Calculated properties

Formula & Space group & Case & Functional & Remark & Result \\
\hline
gas-phase dissociative ionization e⁻ + Mo(NtBu)H → Mo(NtBu)⁺ + H + 2 e⁻ & - & - & B2GP-PLYP-D3(BJ)//ωB97X-D3(BJ) & not checked against measurements; spin-contaminated & thermochemical threshold at 0 K 8.92 eV \\
rock-salt GaN co-doped with 16.7 at.% Ca and 8.33 at.% Ta (cation basis) & - & fully relaxed Ga36Ca8Ta4N48 supercell, one special quasi-random structure & HSE06 on r2SCAN+rVV10 geometries & not checked against measurements & valence band offset relative to the wurtzite phase (anion-aligned) -0.18 eV; conduction-band offset relative to the wurtzite phase, aligned at the anions 0.06 eV \\
Si0.5Ge0.5(100)-2×1 with one H saturating the dangling bond of each dimer atom & - & etch step (*GeH)(*Si)2SiF + HF(g) → (*Si)2SiF2 + *GeH2 (HF breaking the Si-Ge dimer bond), initial d(Si–F) = 1.62 Å, d(Si–Si) = 2.35 and 2.36 Å, d(Si–Ge) = 2.46 Å at the reacting Si, 2.46 Å bond cleaved, 1.22 nm² supercell & RPBE//r2SCAN+rVV10 & not checked against measurements; one random arrangement of the alloy & energy of adsorption before reaction (negative = favourable) -0.05 eV; energy of the product state with respect to the non-interacting reactants -0.94 eV \\
wurtzite ZnO & - & substitutional nitrogen on the oxygen site neighboring substitutional nitrogen on the oxygen site, charge -1, spin 1/2, about Cs symmetry, nucleus: Zn with 2 N at 1.95 to 1.96 Å and 2 O at 2.01 Å, 1.95 Å from the atom with the most spin & r2SCAN on HSE06 geometries & - & zinc-67 nuclear quadrupole coupling constant (NQCC) 2.53 MHz; Voronoi spin population of the atom 0.067 electrons \\
the gas-phase dissociative electron attachment e⁻ + Ga(OiPr) → Ga⁻ + OiPr & - & - & B2GP-PLYP-D3(BJ)//ωB97X-D3(BJ) & not checked against measurements; an atom's spin-orbit lowering may be too small & thermochemical threshold at 0 K 4.08 eV \\
[La(H2PO4)(H2O)8]2+ in water & - & tricapped trigonal prismatic, singlet, ligand bound by 1 phosphoryl O, protonated at phosphoryl O ×2; ligand, in any protonation state: phosphate & ωB97M-V/SMD//B3LYP-D4 with no outer waters & - & HOMO energy level (E_HOMO) -10.841 eV; orbital energy of the possibly diffuse LUMO 0.267 eV; continuum solvation free energy ΔG_solv -964.6 kJ/mol; dipole moment relative to the centre of mass 16.84 D \\
diamond (C) & - & aluminum substitutional, q = -1, defect density 1×10²⁰ cm⁻³, without phonon-carrier scattering & PBEsol (partly with r2SCAN force constants) + T-matrix and Boltzmann transport & the same calculation in r2SCAN missed its lab check on dopants that give free carriers & LTC at 300 K with the defect modelled solely by its mass difference ΔM 1110 W/(m K); κL (300 K, defect IFC perturbation only) 947 W/(m K) \\
aqueous oxidation of the Si-H bond of Si(OSiH3)3-H (a cluster model of silicon's native oxide) by H2O2 with HF & - & 3 additional explicit water molecules, 1 M preassociated etchant, stepwise oxidation & LC-ωPBE-D3(BJ)/SMD//B3LYP-D4 & this method missed its lab check; the change with temperature is unreliable & per-bond log10 TST rate (rate in s⁻¹) for 1 M preassociated etchant at T = 80 °C -10.0 \\
the reaction CH2CHCO* + O* → CHCHCO* + OH* on Rh(111) & - & - & r2SCAN+rVV10//rev-vdW-DF2 & the same calculation in rev-vdW-DF2 missed its lab check; the slab's lower magnetic state isn't used & reaction barrier referenced to the separately adsorbed reactants 1.58 eV \\
cubic Si & Fd-3m & compression ∥ [100], all other σij = 0 & r2SCAN & - & transverse strain ε_[010] under an applied compressive strain of 12% 4.0 %; transverse strain ε_[010] under an applied compressive strain of 14% 4.8 %; transverse strain ε_[010] under an applied compressive strain of 16% 5.7 %; transverse strain ε_[010] under an applied compressive strain of 18% 6.5 %; transverse strain ε_[010] under an applied compressive strain of 20% 7.4 %; transverse strain ε_[010] under an applied compressive strain of 22% 8.3 % \\
CH3C(C)CH3(ads) → CH3C(C)CH2(ads) + H(ads) on the Ru(10-15) surface & - & - & harmonic transition-state theory on r2SCAN+rVV10//rev-vdW-DF2 & the same calculation in rev-vdW-DF2 missed its lab check on barriers & log10 of the forward rate constant in s⁻¹ at 200 °C 13.0; log10 of the forward rate constant in s⁻¹ at 300 °C 13.0; log10 of the forward rate constant in s⁻¹ at 400 °C 12.9; 300 °C reverse rate constant per site at unit coverages, log10(k/s⁻¹) 6.0 \\
reaction HfCl4* + Si* → HfCl3* + SiCl* on Si-terminated HfSi(210) (axes b < c < a) & - & - & harmonic transition-state theory on optB88-vdW//rev-vdW-DF2 & the same calculation in rev-vdW-DF2 missed its lab check on barriers; the barrier may be too low, as DFT didn't follow the whole path & log10 of the forward rate coefficient in s⁻¹ per surface site at 200 °C, for unit coverages of the reactants -3.3; log10 of the forward rate coefficient in s⁻¹ per surface site at 300 °C, for unit coverages of the reactants -0.6; log10 of the forward rate coefficient in s⁻¹ per surface site at 400 °C, for unit coverages of the reactants 1.4; 300 °C reverse rate constant per site at unit coverages, log10(k/s⁻¹) 3.2 \\
F_O defect in amorphous InGaZnO4 & - & O site originally coordinated by Zn (1.96 Å) and two In (2.03 and 2.08 Å) & HSE06 (relaxed in HSE06) & a learned potential made the glass; not checked against measurements; one site in one model & O-vacancy filling reaction energy vs. ½F2 (q_empty = 0, q_filled = +1, EF at CBM, favorable below zero) -3.70 eV; O-vacancy filling reaction energy vs. ½F2 (q_empty = +2, q_filled = +1, EF at CBM, favorable below zero) -3.88 eV \\
ZnF2 (110) surface & - & reaction Zn* + 2 F* + C2H6(g) → Zn vacancy + ZnF(C2H5)(g) + HF(g) at a top Zn atom (originally bonded to 5 F), 1.65 nm² surface cell & r2SCAN+rVV10 & this method missed its lab check on which materials etch & energy change of the overall reaction per etched atom 4.74 eV \\
gaseous IrCl3Br & - & name: bromotrichloroiridium & ωB97M-V without VV10//ωB97X-D3(BJ) & a ground state's spin is unsure & total dipole moment 0.56 D \\
H loss from adsorbed NH2NH to give NH2N* and H* on β-Mo2N(001) with Mo/N termination & - & - & harmonic transition-state theory on r2SCAN+rVV10//rev-vdW-DF2 & the same calculation in rev-vdW-DF2 missed its lab check on barriers & log10 of the forward rate constant in s⁻¹ at 200 °C 0.4; log10 of the forward rate constant in s⁻¹ at 300 °C 2.7; log10 of the forward rate constant in s⁻¹ at 400 °C 4.3; 300 °C reverse rate constant per site at unit coverages, log10(k/s⁻¹) 0.3 \\
amorphous In-Ga-Zn oxide (In:Ga:Zn = 2:1:2) & - & Zn atom (bonded to 5 O; 3.81 Å from the defect) at an O vacancy (charge +2; the missing O was bonded to 2 In and 2 Zn; nearest metals In at 2.4 Å, Zn at 2.7 Å, In at 2.8 Å, Zn at 3.2 Å and In at 3.6 Å) & HSE06 on r2SCAN geometries & such values missed their lab check; a learned potential made the glass; includes a lasting rearrangement of the glass & electric quadrupole interaction constant C_Q(⁶⁷Zn) -18.8 MHz \\
AlCl(SH) + Cl⁺ + 2e⁻ channel in the electron ionization of gas-phase AlCl2(SH) & - & - & ωB97M-V//ωB97X-D3(BJ) & not checked against measurements & thermochemical threshold at 0 K 18.03 eV \\
the reaction Ir(CH2CHCH2)3(g) + AlH(CH3)2(g) → IrAl(s) + 11/2 C2H4(g) & - & - & ωB97M(2) with measured sublimation enthalpies and rev-vdW-DF2's formation energy of the solid & the same calculation in ωB97M-V missed its lab check & change in enthalpy on reaction, ΔH, at 298 K -0.51 eV \\
alpha-Al2O3 & - & substitutional selenium on the oxygen site, net magnetization 0 μB (q = +4), 1 μB (q = +3) & HSE06 & it has rearranged away from the named sites; one charge is never the lowest (negative U); an unsure charge correction; from an extrapolated curve; such barriers missed their lab check, and real ones can be far lower & classical electron-capture energy barrier from the crossing of the configuration-coordinate curves, initial charge +4 1.60 eV \\
(0001)-oriented α-quartz (SiO2) with surface fluorine at an areal density of 9.7 atoms/nm² & - & etch step (*O)2SiF2 + H2O(g) → (*O)SiF2(OH) + *OH (H2O breaking the Si-O back bond), 1.44 nm² surface cell & r2SCAN+rVV10 & not checked against measurements & energy of adsorption before reaction (negative = favourable) -0.36 eV; energy of the product state with respect to the non-interacting reactants -0.22 eV \\
Si–C acid hydrolysis by H3O⁺(aq) in SiC or SiCO modeled as a Si(OH)3-CH2SiH3 cluster & - & 3 additional explicit H₂O, etchant at 1 mol L⁻¹, alternative pathway (direct, no adduct) rather than the lowest found & DLPNO-CCSD(T)/CBS//B3LYP-D4 plus ωB97M-V/SMD solvation & this method missed its lab check; probably too high, as the hydronium must stay beside the bond & effective activation Gibbs energy at 25 °C (maximum rise above the lowest preceding minimum, reactants included) 170.7 kJ/mol \\
amorphous multicomponent oxide with In, Ga and Zn cations in a mole ratio of 4:1:1 & - & In atom (with a share of the trapped electrons; neighbours O at 2.16, 2.23, 2.37 and 2.38 Å; nearest metal In at 2.97 Å; 3.39 Å from the defect) at interstitial H (charge -1; as a hydroxyl; nearest metals In at 2.4 Å, Zn at 2.6 Å, In at 2.8 Å, In at 2.8 Å and In at 3.1 Å) & r2SCAN & a learned potential made the glass; metals trap two of the electrons, and in HSE06 such forms are almost never as stable as charge +1; includes a lasting rearrangement of the glass & additional s electron count in the atom's sphere compared with its defect-free value 0.17 \\
orthorhombic Ni2Si & Pnma & free-standing [001] nanowire (d = 0.64 nm), 21 atoms per unit cell, composition Ni14Si7, T = 300 K, transport along the wire axis & r2SCAN & not checked against measurements & ballistic-limit conductance (chemical potential shift Δμ = -0.2 eV) 3.59 G₀; ballistic-limit conductance (chemical potential shift Δμ = -0.1 eV) 2.45 G₀; ballistic-limit conductance (chemical potential shift Δμ = +0.1 eV) 3.13 G₀; ballistic-limit conductance (chemical potential shift Δμ = +0.2 eV) 2.58 G₀ \\
gaseous diethylselenium (SeEt2) & - & Se atom (bonded to 2 C), isolated molecule & HSE06 ΔSCF on r2SCAN+rVV10 geometries & its lab check passed, but lacked some of these elements; its calibration, in a metal, may not carry over & binding energy Eb of the selenium 3d5/2 level with respect to the vacuum level on a scale anchored to one measured peak 60.80 eV \\
bare Mo(110) & - & reaction Mo(CO)6 → Mo(CO)5* + CO* at a full inhibitor layer of trimethylamine (bound by NMe3 → C3H8N* + ½ H2; 3.3 per nm²), 1.54 nm² cell & optB88-vdW//r2SCAN+rVV10 & not checked against measurements; the top may be a constrained point on the way into the layer & saddle-point energy relative to the isolated reactants -0.15 eV; ETS(inhibited) − ETS(uninhibited), each at its best site 4.17 eV \\
amorphous multicomponent oxide with In, Ga and Zn cations in a mole ratio of 10:1:1 & - & O atom (bonded to 2 In and 1 Ga; 2.69 Å from the defect) at an O vacancy holding two H (charge 0; as two H on metals; the missing O was bonded to 3 In; nearest metals In at 1.7 Å, In at 2.3 Å, In at 2.3 Å, In at 3.1 Å and In at 3.6 Å) & r2SCAN & such values missed their lab check; a learned potential made the glass & ¹⁷O quadrupolar coupling constant C_Q 4.32 MHz; asymmetry ηQ of the quadrupole coupling tensor 0.76 \\
isolated neutral Sc–Pd diatomic system & - & lowest state found, referenced to the free atoms & scalar-relativistic ωB97M-V & not checked against measurements & E_int at R = 2 Å -1.244 eV \\
perovskite SrTiO3 with 1 Ti replaced by Zr in a supercell of 4 formula units & - & P4 phase, (001) film epitaxially constrained to the LaNiO3 lattice, pseudocubic axes a ≤ b, single domain at constant strain and 0 K & PBEsol & the same calculation in r2SCAN+rVV10 missed its lab check; for one orientation of the dopants; the cell is polar, so this may be a frozen ferroelectric's response; omits the quantum motion that keeps real SrTiO3 non-polar & cross-plane relative permittivity εr from the D–E chord between ±1 MV/cm 44.5; induced OOP polarization at 1 MV/cm (dielectrically stiffer sense) 3.60 μC/cm2; out-of-plane energy storage density at 1 MV/cm (stiffer polarity) 1.75 J/cm³ \\
isolated neutral O–S diatomic system & - & lowest electronic state found, head-on collision, vs. center-of-mass energy & scalar-relativistic MP2 & not checked against measurements & distance of closest approach at 1 eV 1.141 Å; distance of closest approach at 3 eV 1.110 Å; distance of closest approach at 10 eV 1.032 Å; distance of closest approach at 30 eV 0.911 Å; distance of closest approach at 100 eV 0.735 Å; distance of closest approach at 300 eV 0.528 Å \\
amorphous Ga2O3 & - & O atom (bonded to 2 Ga; to 3 Ga without the defect; 3.17 Å from the defect) at an O vacancy (charge 0; the missing O was bonded to 3 Ga; nearest metals Ga at 1.3 Å, Ga at 1.7 Å, Ga at 3.0 Å, Ga at 3.2 Å and Ga at 3.3 Å) & r2SCAN & such values missed their lab check; a learned potential made the glass; includes a lasting rearrangement of the glass & ¹⁷O quadrupolar coupling constant C_Q -4.80 MHz; asymmetry ηQ of the quadrupole coupling tensor 0.85 \\
Ge-I & - & tin substitutional neighboring the hydrogen interstitial, net magnetization 1 μB (q = 0), 0 μB (q = -1) & HSE06 & one charge is never the lowest (negative U); from an extrapolated curve; such barriers missed their lab check, and real ones can be far lower & classical thermal barrier for hole capture from the 1D configuration-coordinate model, starting charge state -1 0.06 eV \\